monoclinic Tl$_{2}$BeCl$_{4}$ (space group P2$_{1}$/m, no. 11)
functional: HSE06 with spin-orbit coupling where it matters, over all directions
CBM effective mass: 0.63 m_0

orthorhombic Cs$_{2}$Te$_{2}$ (space group Pbam, no. 55)
functional: Boltzmann equation in r2SCAN
⟨Γ/ω⟩ (phonon BTE, r2SCAN, 300 K): 4.97 %

hexagonal SrSb (space group P$\bar{6}$2m, no. 189)
functional: r2SCAN meta-GGA
remark: without scattering by electrons
BTE-calculated LTC along the a axis at 300 K using r2SCAN: 2.45 W/(m·K)
lattice contribution to the thermal conductivity along b at 300 K (Boltzmann transport, r2SCAN meta-GGA): 2.45 W/(m·K)
κ$_{L}$,c(300 K) from DFT (r2SCAN) + phonon BTE: 2.74 W/(m·K)
average lattice thermal conductivity κ$_{L}$ at 300 K without isotope scattering (Boltzmann transport equation, r2SCAN): 2.55 W/(m·K)
largest principal value of the r2SCAN BTE lattice thermal conductivity tensor at 300 K: 2.74 W/(m·K)

Mg(OH)F (space group Pnma)
functional: strained cells' stresses (r2SCAN+rVV10)
longitudinal elastic modulus (AMSET input): 153 GPa

tetragonal Ba$_{4}$SrO$_{5}$ (space group I4/m, no. 87)
functional: ensemble Monte Carlo (on r2SCAN's valleys corrected by HSE06)
μ$_{e}$ along the field (Monte Carlo, 600 K): 13 cm²/Vs
average energy per electron at 600 K in an electric field of 100 kV/cm: 0.081 eV
average electron transit velocity for the first 50 nm traveled in a 100 kV/cm field at 600 K: 0.12 10⁷ cm/s
600 K electron drift velocity under an applied field of 100 kV/cm: 0.13 10⁷ cm/s

orthorhombic YSI (space group Pmmn, no. 59)
functional: BSE on r2SCAN
sulfur K-edge XANES linear dichroic signal: 0.18 Mb
BSE core-exciton binding energy of the first S K-edge peak: -1.6 eV

monoclinic Pb$_{3}$Dy$_{14}$S$_{24}$ (space group C2, no. 5)
functional: HSE06, of the electrons alone, at long wavelengths
optical birefringence: 0.030
n: 2.758

rhombohedral RbSbF$_{6}$ (space group R$\bar{3}$, no. 148)
functional: an optimally tuned hybrid with spin-orbit coupling
calculated band gap: 11.06 eV

Nb10C7 (space group C2/m), (10-1) surface
functional: r2SCAN meta-GGA
surface energy σ: 2.20 J/m2

rhombohedral K$_{2}$Mn$_{3}$Br$_{8}$ (space group R$\bar{3}$m, no. 166)
functional: r2SCAN+U+rVV10
heat of formation: -1.47 eV/atom

Sr2InTaO6 (space group P21/c), temperature: 300
functional: r2SCAN meta-GGA
κ$_{L}$,c(300 K) from DFT (r2SCAN) + phonon BTE: 4.16 W/(m·K)

tetragonal Ga$_{4}$GeSb$_{2}$Te (space group I$\bar{4}$2m, no. 121)
functional: HSE06 hybrid DFT
calculated band gap: 0.91 eV

monoclinic AsTe$_{2}$ (space group C2/m, no. 12)
functional: HSE06 hybrid DFT
calculated band gap: 0.00 eV

monoclinic YTh$_{3}$ (space group C2/m, no. 12)
functional: r2SCAN+rVV10
volume per atom: 31.6 Å³/atom

Cu2HgGeTe4 (space group I-4)
functional: r2SCAN meta-GGA
volume per atom: 28.8 Å³/atom

tetragonal Ag$_{2}$MgGeTe$_{4}$ (space group I$\bar{4}$, no. 82), temperature: 600, bands: hse06, carriers: electrons, doping: 19
functional: phonons at Γ and the response to a field (r2SCAN+rVV10)
static relative permittivity supplied to AMSET: 11.7
effective polar-optical-phonon (POP) energy: 21 meV